First-principles data

formula; symmetry; system; method; result
tetragonal Zr2TiGeO8; I-4; neutral native O interstitial, cell size N_atoms = 24; DFT-HSE06; "theoretical widest gap near the Fermi level 4.822 eV; theoretical gap between filled and empty levels 4.822 eV"
tetragonal Zr2Ti2GeSi; P4mm; -; DFT-HSE06; density of states within about 0.4 eV of the Fermi level 0.622 states/eV per atom
rhombohedral Ga5Al3N4P4; R3m; C dopant on a N site (site 2 of 4), 1 out of 12; DFT-r2SCAN; substitution energy 2.3 eV
orthorhombic Cu2ZnSiSe4; -; Ge dopant on a Zn site, 1 out of 4; DFT-HSE06; "lattice constant a 8.012 Å; lattice constant b 6.773 Å; lattice constant c 6.459 Å; mean distance from the doped site to its 4 nearest neighbours 2.683 Å; change in volume per atom 1.758 %"
Sr2OTe; Cmcm; -; SevenNet-0+D3(BJ) (machine-learned potential); volume 28 Å³ per atom
L10 NiFe; P4/mmm; Sn dopant on a Fe site, 1 out of 16; PBEsol+DMFT; "largest lasting moment of a d shell in the paramagnet 2.220 μB; largest instantaneous moment of a d shell 2.576 μB"
tetragonal WMoRhAl5; P4/mmm; -; DFT-r2SCAN; "lattice constant a 3.822 Å; lattice constant c 8.110 Å"
K2CuCoH6; -; (11-20)-cut slab, approximately 11 Å thick, indexed in the ordered unit cell, with F on the outermost H sites; DFT-HSE06; electron affinity 3.0 eV
monoclinic In2Po5; C2/m; 2D sheet, N = 2 layers; r2SCAN+D3(BJ); hole mass (harmonic mean over directions) 0.416 m_e
monoclinic Pt2S3Se; C2/m; 2D sheet, thickness 1 layer; HSEsol; ionization energy 6.6 eV
Sr4Mg3Al; P4/mmm; neutral Mg vacancy (8-fold site), 32-atom cell; DFT-r2SCAN; density of states within about 0.4 eV of the Fermi level 0.737 states/eV per atom
CaYAgS3; P21/m; (010) surface, 7.8 Å film; DFT-PBEsol; ionization energy 5.2 eV